At the r²SCANh level, a neutral Mn interstitial in Rb2Mn3S4 (C2/m) (36-atom cell) (remark: not the ground state; doubtful) shows a theoretical widest gap near the Fermi level of 0.706 eV.

At the GAM level, a (110) slab of tetragonal WRh₈ (I4/mmm) (11.4 Å film) (remark: doubtful: it includes the strain energy of another functional's geometry) shows a surface energy of 2.15 J/m2.